DFT results

* K2PtF4 (space group Fmmm, No. 69): DFT-LDA (remark: doubtful: it relaxed to a cell whose proportions differ from the given one's by over 8%) highest phonon frequency at q = 0 for the cell used in the calculation 497.3 cm⁻¹
* ordered Sn0.75Si0.25O2 (space group Pmm2, No. 25): rigid-ion Morse (force field) highest phonon frequency at q = 0 for the cell used in the calculation 929.0 cm⁻¹, energy relative to the Immm ordering 6.946 meV atom⁻¹
* MnNi2Si (space group Pm-3m, No. 221): PET-OMat-S (machine-learned potential) (remark: not the ground state) highest phonon frequency at q = 0 for the cell used in the calculation 363.3 cm⁻¹, energy relative to the Fm-3m ordering 66.74 meV atom⁻¹
* HTaO3 (space group R3c, No. 161): PET-OMat-S (machine-learned potential) highest phonon frequency at q = 0 for the cell used in the calculation 1266 cm⁻¹